{"compound": "Pb5SnSe5S", "space_group": "Pm", "method": "DFT-PBEsol", "volume per atom [Å^3/atom]": 27.5}
{"compound": "AlBiSe", "space_group": "P2_1/m", "method": "HSE06+D3", "volume per atom [Å^3/atom]": 30.4}
{"compound": "ZrNi5B2", "space_group": "Immm", "method": "DFT-r2SCAN", "volume per atom [Å^3/atom]": 10.4}
{"compound": "Sr4Te3", "space_group": "R-3m", "method": "PET-OMat-S (machine-learned potential)", "volume per atom [Å^3/atom]": 42.0}
{"compound": "V3Co7", "space_group": "C2/m", "method": "MEAM (force field)", "volume per atom [Å^3/atom]": 11.3}
{"compound": "ordered Zr5Mo0.5W0.5", "space_group": "P-1", "method": "DFT-HSE06", "volume per atom [Å^3/atom]": 21.9}
{"compound": "CaSnSe2", "space_group": "P4/mmm", "method": "DFT-PBEsol", "volume per atom [Å^3/atom]": 26.0}
{"compound": "Ti4Mo5", "space_group": "I4/mmm", "method": "DFT-r2SCAN", "volume per atom [Å^3/atom]": 16.0}